Computed values

Formula	System	Theory	Pt rise (t = 214.26 fs) [Å]	Pt rise (t = 286.26 fs) [Å]
bare Pt(100)	recoil ejection of Pt from the surface, kick along the outward normal to the Pt atom, which has 8 Pt-Pt bonds to the surface and is outermost, 1.23 nm² cell at 0 K, one trajectory after a recoil of 7.418 eV	r2SCAN molecular dynamics	3.53	4.04